According to PBE0-D3(BJ)//ωB97X-D3(BJ), the electron-induced loss of a singly charged bromine cation from gas-phase BBr2 leaving neutral BBr and 2 free electrons (remark: not checked against measurements) has a 0 K thermochemical threshold energy of 14.84 eV.

According to PBE0-D3(BJ)//ωB97X-D3(BJ), the gas-phase dissociative ionization e⁻ + Ga(OEt) → Ga⁺ + OEt + 2 e⁻ (remark: not checked against measurements; a structure keeps a stray imaginary mode) has a 0 K thermochemical threshold energy of 9.91 eV.